- BaLaS2F (P4/nmm), (100) surface, 8.3 Å film: MS0 (remark: doubtful: it includes the strain energy of another functional's geometry) surface energy γ 0.65 J/m^2
- Al3 Ru2 (I4/mmm), Li atom occupying a Ru lattice site, substitution level 1/18: DFT-PBEsol DOS within ~0.4 eV of EF 0.316 states/eV per atom
- D019 trititanium aluminide, Ag atom occupying an Al lattice site, substitution level 1/6: DFT-HSE06 (remark: doubtful: it includes the strain energy of another functional's geometry) ΔE_sub 1.99 eV
- BaRh6Si4 (P-6m2), Ge substituting for Si (9-fold site), 1 in 12: DFT-r2SCAN a 7.109 Å, cell length c 3.819 Å, average bond length at the dopant site (9 nearest neighbors) 2.520 Å, volumetric strain based on volume per atom 0.641 %